Computed values

compound	space group	case	experiment	functional	remark	result
ordered Cd0.5Hg0.5S0.5Te0.5	P3m1	-1% biaxial strain in the (0001) plane	-	PBEsol	-	a 4.329 Å; lattice parameter c 7.231 Å; D_calc 6.688 g cm⁻³; mean nearest-neighbor separation 2.598 Å; d_min(Te–first shell) 2.755 Å; distance from tellurium to the furthest atom in its first coordination sphere 2.803 Å
2H-elemental silver	-	-	-	GFN1-xTB (tight binding)	-	wavenumber of the lowest-lying optical phonon at the Brillouin zone centre (negative if imaginary) 63.77 cm^-1
MgLa6Al	P4/mmm	-	-	PBEsol	-	density of electronic states g(E) within roughly 0.2 eV on either side of the Fermi level 1.285 states/eV per atom
HfGeO4	P-4m2	-	-	GW (G₀W₀@LDA)	-	calculated minimum direct band gap 2.141 eV
PNbS5	Pm	-	-	PBE	-	E_f -0.4 eV/atom
VKSe2	R3m	-	-	PBEsol	-	E_f -0.9 eV/atom
Y3Si6N11	P4bm	at 3 GPa	-	PBE	-	a 9.893 Å; lattice parameter c 4.852 Å; D_calc 4.121 g cm⁻³; mean nearest-neighbor separation 1.815 Å; d_min(N–first shell) 1.677 Å; distance from nitrogen to the furthest atom in its first coordination sphere 1.755 Å
CdFeNa2As2	P-4m2	spins alternating (001) planes	-	PBE	-	magnetic moment per atom 0.0 Bohr magnetons per atom
half-Heusler NiTiSi	-	-	-	PBE	-	harmonic average of the effective mass of holes over crystal directions 1.127 m_0; G_Hill 93.32 GPa; Young's modulus (Voigt–Reuss–Hill average) 233.8 GPa; c11 264.9 GPa; c12 103.7 GPa
Cd5Ge3H	I4/mcm	-	-	PBE	-	D_calc 6.993 g cm⁻³; mean nearest-neighbor separation 2.443 Å; a 7.173 Å; lattice parameter c 14.42 Å; mean distance between the Cd site and its first-shell neighbors 2.515 Å
ordered Sc0.6In0.2Ga0.2N	Cm	-	-	r2SCAN	-	average electron effective mass 0.47 m_0
BiSb	Fm-3m	-	-	rSCAN	-	V/N 32 Å³ per atom
CoRuSi4	R-3m	at 5 GPa	-	PBEsol	doubtful: the average over energy may be far from the value at the Fermi level itself, and can even change the other way	density of electronic states g(E) within roughly 0.2 eV on either side of the Fermi level 0.347 states/eV per atom
MoSeTe	P3m1	-0.75% biaxial strain in the (0001) plane	-	rev-vdW-DF2	-	relative change in the (0001) interplanar spacing 0.375 %
ordered In0.5Al0.5N	P3m1	-	In0.5Al0.5N (alloy, wurtzite, P63mc): optical gap 2.56 eV (film, sputtered on sapphire, degenerate n-type 10^20-10^21 cm-3, Burstein-Moss shifted)	HSE06	-	calculated minimum direct band gap 1.920 eV
SnSi5C3Ge3	P3m1	+1% uniaxial strain along [0001]	-	PBE	-	a 3.578 Å; lattice parameter c 18.21 Å; D_calc 4.218 g cm⁻³; mean nearest-neighbor separation 2.088 Å; d_min(C–first shell) 1.898 Å; distance from carbon to the furthest atom in its first coordination sphere 2.139 Å